First-principles data

the gas-phase reaction Si(OMe)3(OEt) → Si(OMe)2(OEt) + OMe was studied in PBE0-D3(BJ), where its Si-O bond distance to the departing ligand in the reactant complex equals 1.626 Å, its total bond order to the leaving ligand (Wiberg-Mayer analysis) equals 0.76, its k$_{rel}$ (relaxed force constant) of the bond undergoing dissociation equals 492 N/m, its q$_{Bader}$(LG), reactant (LG = leaving group) equals -0.82 e and its vertical electronic dissociation energy (unrelaxed fragments) equals 516 kJ mol⁻¹.
Within PBE0-D3(BJ), the gas-phase reaction SiF4(OMe2) → SiF4 + Me2O (remark: a ligand is only loosely held) is found to have a Si-O bond distance to the departing ligand in the reactant complex of 2.695 Å, a total bond order to the leaving ligand (Wiberg-Mayer analysis) of 0.08, a q$_{Bader}$(LG), reactant (LG = leaving group) of 0.02 e and a vertical electronic dissociation energy (unrelaxed fragments) of 31 kJ mol⁻¹.
Within PBE0-D3(BJ), the gas-phase reaction SiCl2(OH)2 → SiCl2(OH) + OH is found to have a Si-O bond distance to the departing ligand in the reactant complex of 1.614 Å, a total bond order to the leaving ligand (Wiberg-Mayer analysis) of 0.81, a k$_{rel}$ (relaxed force constant) of the bond undergoing dissociation of 528 N/m, a q$_{Bader}$(LG), reactant (LG = leaving group) of -0.80 e and a vertical electronic dissociation energy (unrelaxed fragments) of 544 kJ mol⁻¹.
Within PBE0-D3(BJ), the gas-phase reaction SiH3(OSiMe3) → SiH3 + OSiMe3 is found to have a Si-O bond distance to the departing ligand in the reactant complex of 1.627 Å, a total bond order to the leaving ligand (Wiberg-Mayer analysis) of 0.80, a k$_{rel}$ (relaxed force constant) of the bond undergoing dissociation of 489 N/m, a q$_{Bader}$(LG), reactant (LG = leaving group) of -0.83 e and a vertical electronic dissociation energy (unrelaxed fragments) of 527 kJ mol⁻¹.
the gas-phase reaction Si(NMe2)3(OCH2CF3) → Si(NMe2)3 + OCH2CF3 was studied in PBE0-D3(BJ), where its Si-O bond distance to the departing ligand in the reactant complex equals 1.663 Å, its total bond order to the leaving ligand (Wiberg-Mayer analysis) equals 0.69, its k$_{rel}$ (relaxed force constant) of the bond undergoing dissociation equals 404 N/m, its q$_{Bader}$(LG), reactant (LG = leaving group) equals -0.85 e and its vertical electronic dissociation energy (unrelaxed fragments) equals 516 kJ mol⁻¹.
Within PBE0-D3(BJ), the gas-phase reaction Si(NEt2)(OMe)3 → Si(NEt2)(OMe)2 + OMe is found to have a Si-O bond distance to the departing ligand in the reactant complex of 1.636 Å, a total bond order to the leaving ligand (Wiberg-Mayer analysis) of 0.74, a k$_{rel}$ (relaxed force constant) of the bond undergoing dissociation of 468 N/m, a q$_{Bader}$(LG), reactant (LG = leaving group) of -0.83 e and a vertical electronic dissociation energy (unrelaxed fragments) of 508 kJ mol⁻¹.
Within PBE0-D3(BJ), the gas-phase reaction SiH3(OH) → SiH3 + OH is found to have a Si-O bond distance to the departing ligand in the reactant complex of 1.649 Å, a total bond order to the leaving ligand (Wiberg-Mayer analysis) of 0.80, a k$_{rel}$ (relaxed force constant) of the bond undergoing dissociation of 463 N/m, a q$_{Bader}$(LG), reactant (LG = leaving group) of -0.82 e and a vertical electronic dissociation energy (unrelaxed fragments) of 507 kJ mol⁻¹.